When GdZnAlGe2 (P3m1, trigonal) is calculated with r2SCAN (remark: the magnetic order is undecided), the largest local moment is 7.03 μB, the saturation magnetization is 0.79 T, the magnitude of the spin polarization at the Fermi level is 61 % and the energy change from FM to the most stable non-FM ordering is -1 meV per magnetic atom.
We ran HSE06 on Li3FeIn2O6 (C2/m) and found that its magnetic moment per atom is 0.00 Bohr magnetons per atom.